DFT results

Q: What does r2SCAN meta-GGA give for geikielite (magnesium titanate)?
A: The ε∞ (r2SCAN) is 4.38.

Task: estimate the r2SCAN meta-GGA result for elpasolite LaNaCs2F6.
Answer: ε∞ (r2SCAN) 2.24

Task: estimate the r2SCAN meta-GGA result for GaPSeS3 in P21/c, no. 14.
Answer: ε∞ (r2SCAN) 5.01

Task: estimate the r2SCAN meta-GGA result for the sodium lead bromide NaPb2Br5 in I4/mcm, no. 140.
Answer: ε∞ (r2SCAN) 4.80

Q: What does r2SCAN meta-GGA give for La2SF4 in R-3m, no. 166?
A: The ε∞ (r2SCAN) is 3.84.

Task: estimate the r2SCAN meta-GGA result for LiRb2TeI in P4/nmm, no. 129.
Answer: ε∞ (r2SCAN) 3.35

Task: estimate the r2SCAN meta-GGA result for Hg2GeO4 in Fddd, no. 70.
Answer: ε∞ (r2SCAN) 4.60

Task: estimate the r2SCAN meta-GGA result for lead tellurite (PbTeO3) in R3c, no. 161.
Answer: ε∞ (r2SCAN) 5.14